Simulation summary

When beta-gallium oxide [C2/m] (+3% biaxial (010) strain at constant perpendicular cell length) is calculated with r2SCAN+D3(BJ)-ATM, the orientationally averaged electronic relative permittivity ε_r,∞ is 3.891 and the orientationally averaged refractive index in the long-wavelength limit is 1.973. In the lab, unstrained Ga2O3 (C2/m) shows an electronic permittivity of 3.61 and a refractive index of 1.93. When monoclinic CsI4K2Rb [P2/m] (4 GPa) is calculated with r²SCAN, the orientationally averaged electronic relative permittivity ε_r,∞ is 3.048 and the orientationally averaged refractive index in the long-wavelength limit is 1.746. We ran PBEsol on tetragonal CsNaO4Os [I-4] (-0.5% biaxial strain parallel to (100)) (remark: doubtful) and found that its orientationally averaged electronic relative permittivity ε_r,∞ is 2.640 and its orientationally averaged refractive index in the long-wavelength limit is 1.625. When YIn2GaN4 [P-42m] (on the lattice of YScIn2N4) is calculated with r²SCAN (remark: doubtful: two programs disagree under PBEsol), the orientationally averaged electronic relative permittivity ε_r,∞ is 7.175 and the orientationally averaged refractive index in the long-wavelength limit is 2.679. We ran PBEsol on In2GaAlSbP3 [P1] (remark: doubtful) and found that its orientationally averaged electronic relative permittivity ε_r,∞ is 11.95 and its orientationally averaged refractive index in the long-wavelength limit is 3.457. We ran PBEsol on rhombohedral cesium dichloroiodide (CsICl2) [R-3m] and found that its orientationally averaged electronic relative permittivity ε_r,∞ is 3.539, its orientationally averaged refractive index in the long-wavelength limit is 1.881 and its extraordinary minus ordinary refractive index is 0.472. Experimentally, CsICl2 (R-3m) has a refractive index of 1.611 (at 589 nm, in the basal plane). When orthorhombic CdCsLaTe3 [Cmcm] is calculated with r²SCAN, the orientationally averaged electronic relative permittivity ε_r,∞ is 5.627 and the orientationally averaged refractive index in the long-wavelength limit is 2.372. We ran PBEsol on cubic GaIrTiZn [F-43m] (remark: doubtful) and found that its orientationally averaged electronic relative permittivity ε_r,∞ is 29.45 and its orientationally averaged refractive index in the long-wavelength limit is 5.427. We ran EV93 on tetragonal CdMg2S4Zn [I-4] and found that its orientationally averaged electronic relative permittivity ε_r,∞ is 4.389, its orientationally averaged refractive index in the long-wavelength limit is 2.095 and its extraordinary minus ordinary refractive index is 0.010. When monoclinic potassium hexabromohafnate (K2HfBr6) [C2/m] is calculated with PBEsol, the orientationally averaged electronic relative permittivity ε_r,∞ is 3.482 and the orientationally averaged refractive index in the long-wavelength limit is 1.866. We ran r2SCAN+D3(BJ) on orthorhombic barium triselenide (BaSe3) [Aea2] (remark: doubtful) and found that its orientationally averaged electronic relative permittivity ε_r,∞ is 5.785 and its orientationally averaged refractive index in the long-wavelength limit is 2.405. When monoclinic Cd4MgS2Te3 [Cm] is calculated with r²SCAN (remark: doubtful), the orientationally averaged electronic relative permittivity ε_r,∞ is 6.264 and the orientationally averaged refractive index in the long-wavelength limit is 2.503. When monoclinic Au2Cs3KP2 [Pm] (in the Cs3KAg2P2 lattice) is calculated with PBEsol (remark: doubtful), the orientationally averaged electronic relative permittivity ε_r,∞ is 7.760 and the orientationally averaged refractive index in the long-wavelength limit is 2.786. When monoclinic BaMgSe2 [Cm] is calculated with PBEsol, the orientationally averaged electronic relative permittivity ε_r,∞ is 6.557 and the orientationally averaged refractive index in the long-wavelength limit is 2.561. When monoclinic CdO16W4Zn3 [P2] (-1% biaxial strain parallel to (100)) is calculated with r2SCAN+D3(BJ)-ATM, the orientationally averaged electronic relative permittivity ε_r,∞ is 4.833 and the orientationally averaged refractive index in the long-wavelength limit is 2.198. When monoclinic Li2Se2SnTe2Zn [C2] is calculated with PBEsol (remark: doubtful), the orientationally averaged electronic relative permittivity ε_r,∞ is 7.851 and the orientationally averaged refractive index in the long-wavelength limit is 2.802.